* ordered Sn₀.₁₂₅Ge₀.₈₇₅ (Amm2, #38), arsenic incorporated on the germanium sublattice (site 2 of 5), doped with 7.14% arsenic: r2SCAN density of states within about 0.4 eV of the Fermi level 0.151 states/eV per atom
* CaMgHf₂P₄ (P4/mmm, #123), gold incorporated on the magnesium sublattice, 1 in every 8 substituted: PBE density of states within about 0.4 eV of the Fermi level 0.244 states/eV per atom
* GaAlPSb (R3m, #160): LDA density of states within about 0.4 eV of the Fermi level 0.053 states/eV per atom
* Hf2Ti2NbN5 (Imm2): PBEsol density of states within about 0.4 eV of the Fermi level 0.411 states/eV per atom
* PtNiSi2 (Pmn21), Co substituting for Ni, 1 in 8: PBE density of states within about 0.4 eV of the Fermi level 0.292 states/eV per atom
* Ni₇Si₄ (P6̄m2, #187), aluminum incorporated on the silicon sublattice (3-fold site), doped with 8.33% aluminum: revPBE (remark: doubtful: the average over energy may be far from the value at the Fermi level itself, and can even change the other way) density of states within about 0.4 eV of the Fermi level 0.516 states/eV per atom
* Rh3Pb2S2 (R-3m), Cl substituting for S, 1 in 8: r2SCAN density of states within about 0.4 eV of the Fermi level 0.504 states/eV per atom
* HfSeTe (P3m1, #156), antimony incorporated on the selenium sublattice, 1 in every 9 substituted: LDA density of states within about 0.4 eV of the Fermi level 0.288 states/eV per atom
* AuAlSb₄O₁₂ (P2/m, #10), neutral antisite aluminum on the antimony sublattice (site 1 of 2), 36-atom supercell: PBE density of states within about 0.4 eV of the Fermi level 0.131 states/eV per atom
* In4O3Te3 (P1), neutral In vacancy (site 3 of 4), 30-atom cell: PBEsol (remark: doubtful: it relaxed to a cell whose proportions differ from the given one's by over 8%) density of states within about 0.4 eV of the Fermi level 0.166 states/eV per atom
* LuTiSi (P4/nmm, #129): PBE density of states within about 0.4 eV of the Fermi level 0.923 states/eV per atom
* Sn₃Hf₃S₆Te₅Se (P31m, #157): PBE+D3(BJ) density of states within about 0.4 eV of the Fermi level 0.210 states/eV per atom, energy of mixing from SnHfS2Se2 and SnHfS2Te2 in the P3m1 structure 3.825 meV/atom
* Hf₄N₃ (I4/mmm, #139): vdW-DF-cx density of states within about 0.4 eV of the Fermi level 0.443 states/eV per atom
* AgFeGa₄Se₈ (P1, #1), bismuth incorporated on the selenium sublattice (site 2 of 4), 1 in every 16 substituted: r2SCAN density of states within about 0.4 eV of the Fermi level 0.211 states/eV per atom, spin polarisation near the Fermi level -40.85 %, net spin moment of the cell 8.945 μB, largest spin moment on one atom 3.447 μB
* Hf₅ZrN₆ (C2/m, #12), oxygen incorporated on the nitrogen sublattice (site 2 of 2), doped with 5.56% oxygen: PBEsol density of states within about 0.4 eV of the Fermi level 0.310 states/eV per atom
* Ba₂Mg₄PbSb₃ (P4̄m2, #115): r2SCAN+rVV10 density of states within about 0.4 eV of the Fermi level 0.335 states/eV per atom
* W₂NbCrN₄ (P3m1, #156): PBEsol density of states within about 0.4 eV of the Fermi level 0.474 states/eV per atom
* ordered WGe₀.₂₅Si₁.₇₅ (Pm, #6), indium incorporated on the silicon sublattice (site 4 of 7), doped with 14.3% indium: PBE density of states within about 0.4 eV of the Fermi level 0.254 states/eV per atom
* HgBa2CuO4 (P4/mmm), Bi substituting for Cu, 1 in 4: LDA (remark: doubtful) density of states within about 0.4 eV of the Fermi level 0.223 states/eV per atom
* RbCu₄S₃ (P4/mmm, #123), tellurium incorporated on the sulfur sublattice (8-fold site), 1 in every 12 substituted: r2SCAN (remark: doubtful) density of states within about 0.4 eV of the Fermi level 0.391 states/eV per atom
* NaBaIn₂GaP₄ (P4̄2m, #111): LDA (remark: doubtful) density of states within about 0.4 eV of the Fermi level 0.131 states/eV per atom
* Ti6Ni16Ge7 (Fm-3m), neutral Ge vacancy (site 2 of 2), 29-atom cell: PBE density of states within about 0.4 eV of the Fermi level 0.748 states/eV per atom
* ordered PtS₀.₄Se₁.₆ (P3̄m1, #164): optB88-vdW density of states within about 0.4 eV of the Fermi level 0.247 states/eV per atom
* CuPt-type GaAs₀.₅Sb₀.₅, neutral gallium self-interstitial, 28-atom supercell: PBE (remark: doubtful) density of states within about 0.4 eV of the Fermi level 0.121 states/eV per atom